Simulation summary

With r²SCAN+rVV10 with HSE06 band edges, we obtain for hexagonal CdS(11-20)/trigonal CaMg2N2(10-11) a valence offset (film less substrate) of -0.886 eV and a conduction offset (film less substrate) of -2.00 eV.